DFT results

## gaseous Ta(NtBu)H2, name: (tert-butylimido)dihydridotantalum
ωB97X-D3(BJ) results
distance between Ta and N: 1.741 angstrom
central atom–ligand distance d(Ta–H): 1.808 angstrom
H–Ta–H valence angle: 121 °
θ(H–Ta–N): 106 °

## gaseous Ta(NEt)Cl3⁺, doublet, cation of: trichloro(ethylimido)tantalum
ωB97X-D3(BJ) results
distance between Ta and N: 1.859 angstrom
center-to-ligand d_min(Ta–Cl): 2.223 angstrom
max. central atom-ligand distance d(Ta-Cl): 2.233 angstrom
smallest chlorine–tantalum–chlorine angle: 110 °
widest angle at tantalum between two Ta–Cl bonds: 115 °
narrowest Cl–Ta–N angle: 107 °

## gaseous Ta(NtBu)H3, name: (tert-butylimido)trihydridotantalum
ωB97X-D3(BJ) results
distance between Ta and N: 1.736 angstrom
central atom–ligand distance d(Ta–H): 1.797 angstrom
H–Ta–H valence angle: 115 °
θ(H–Ta–N): 103 °

## gaseous Ta(NtBu)Br⁻, doublet, anion of: bromo(tert-butylimido)tantalum
ωB97X-D3(BJ) results
distance between Ta and N: 1.788 angstrom
distance between Ta and Br: 2.587 angstrom
θ(Br–Ta–N): 179 °

## gaseous Ta(NH2)2, name: diamidotantalum
ωB97X-D3(BJ) results
central atom–ligand distance d(Ta–N): 1.951 angstrom
N–Ta–N valence angle: 137 °

## aqueous TaO(OH)2-NHTaO(OH)2, before any attack on the bond shown by the dash
B3LYP-D4/C-PCM results
Ta(central)–N(leaving) bond length: 2.019 angstrom

## gaseous Ta(NEt)Br3⁻, doublet, anion of: tribromo(ethylimido)tantalum
ωB97X-D3(BJ) results
distance between Ta and N: 1.768 angstrom
center-to-ligand d_min(Ta–Br): 2.518 angstrom
max. central atom-ligand distance d(Ta-Br): 2.549 angstrom
smallest bromine–tantalum–bromine angle: 92 °
widest angle at tantalum between two Ta–Br bonds: 116 °
narrowest Br–Ta–N angle: 108 °

## gaseous Ta(NEt)(OiPr)3
PBE0-D3(BJ) results
central-atom-to-ligand Ta-N distance: 1.770 angstrom
central-atom-to-ligand Ta-O distance: 1.896 angstrom
IAO charge on the central Ta: 1.60 e
net atomic charge of the central tantalum atom by Bader partitioning: 2.75 e

## gaseous Ta(NEt)H3⁻, doublet, anion of: (ethylimido)trihydridotantalum
ωB97X-D3(BJ) results
distance between Ta and N: 1.794 angstrom
center-to-ligand d_min(Ta–H): 1.840 angstrom
max. central atom-ligand distance d(Ta-H): 1.891 angstrom
smallest hydrogen–tantalum–hydrogen angle: 91 °
widest angle at tantalum between two Ta–H bonds: 118 °
narrowest H–Ta–N angle: 107 °

## gaseous Ta(NEtMe)3, name: tris(ethylmethylamido)tantalum
ωB97X-D3(BJ) results
central atom–ligand distance d(Ta–N): 1.968 angstrom
smallest nitrogen–tantalum–nitrogen angle: 117 °
widest angle at tantalum between two Ta–N bonds: 123 °

## gaseous Ta(NH2)⁺, quartet, cation of: amidotantalum
ωB97X-D3(BJ) results
remark: a ground state's spin is unsure
distance between Ta and N: 1.893 angstrom

## gas-phase silylation reaction Ta(N(CH₃)₂)5 + SiH₄ → Ta(N(CH₃)₂)4(SiH₃) + HN(CH₃)₂
ωB97X-D3(BJ) results
bond length r(Ta–N) (reactant 1, reacting bond): 2.02 angstrom
Mayer bond order of the reacting Ta-N bond in the first reactant: 1.10
atomic charge of Ta in the first reactant from Hirshfeld population analysis: 0.73 e
length of the reacting H–Si bond in the second reactant: 1.48 angstrom
Mayer bond order of the reacting H-Si bond in the second reactant: 0.96

## second transition state in the aqueous cleavage of the Ta-N bond of TaO(OH)2-NHTaO(OH)2 (a cluster model of the oxidised surface of a nitride of Ta) by H3PO4, 3 further explicit waters, etchant at 1 mol/L, a path on which the metal first binds the new group; at this point: Ta-N breaks
B3LYP-D4/C-PCM results
Ta(central)–N(leaving) bond length: 3.181 angstrom
abs(ν_imag): 67 cm-1

## gaseous Ta(NEt)H3, name: (ethylimido)trihydridotantalum
ωB97X-D3(BJ) results
distance between Ta and N: 1.737 angstrom
central atom–ligand distance d(Ta–H): 1.794 angstrom
H–Ta–H valence angle: 115 °
θ(H–Ta–N): 103 °

## gaseous Ta(NMe2)2, name: bis(dimethylamido)tantalum
ωB97X-D3(BJ) results
central atom–ligand distance d(Ta–N): 1.942 angstrom
N–Ta–N valence angle: 133 °

## first transition state in the aqueous cleavage of the Ta-N bond of TaO(OH)2-NHTaO(OH)2 (a cluster model of the oxidised surface of a nitride of Ta) by H2O2 (keeping its O-O bond), 3 further explicit waters, etchant at 1 mol/L, a path on which the metal first binds the new group; at this point: Ta-O forms
B3LYP-D4/C-PCM results
Ta(central)–N(leaving) bond length: 2.276 angstrom
abs(ν_imag): 78 cm-1
d(Ta–O) of the forming bond: 3.203 angstrom
angle between the incoming and leaving groups at the reaction center: 96 °

## gaseous Ta(NtBu)Br2⁻, singlet, anion of: dibromo(tert-butylimido)tantalum
ωB97X-D3(BJ) results
remark: a ground state's spin is unsure
distance between Ta and N: 1.765 angstrom
central atom–ligand distance d(Ta–Br): 2.508 angstrom
Br–Ta–Br valence angle: 133 °
narrowest Br–Ta–N angle: 113 °
largest Br–Ta–N bond angle: 114 °

## gaseous Ta(NH2)4⁻, singlet, anion of: tetraamidotantalum
ωB97X-D3(BJ) results
remark: the ion is at best metastable
central atom–ligand distance d(Ta–N): 2.061 angstrom
smallest nitrogen–tantalum–nitrogen angle: 90 °
widest angle at tantalum between two Ta–N bonds: 180 °

## transition state of the gas-phase silylation Ta((CH3)3CN)(N(CH3)2)3 + Si2H6 → Ta((CH3)3CN)(N(CH3)2)2(SiH3) + SiH3N(CH3)2, singlet path
ωB97X-D3(BJ) results
r(Ta–N) for the bond being broken: 2.26 angstrom
Ta-N Mayer bond order (breaking bond): 0.42
length of the breaking Si–Si bond: 2.54 angstrom
Mayer bond index of the cleaving Si–Si bond: 0.66
bond-forming Ta···Si distance: 2.86 angstrom
Mayer bond index for the forming Ta-Si bond: 0.41